Simulation summary

Bi2Ga2In2AsSb [C2, #5] / r²SCAN / mean distance from the Bi site to its 4 nearest neighbours 2.828 Å
C2H9N4O4Bi [Cc, #9] / HSE06+D3 / mean distance from the Bi site to its 4 nearest neighbours 2.216 Å
BiCdI [P2_1/m, #11] / rVV10 / mean distance from the Bi site to its 4 nearest neighbours 3.277 Å
BiLa6SbO6 [Cm, #8] / HSE / mean distance from the Bi site to its 4 nearest neighbours 3.413 Å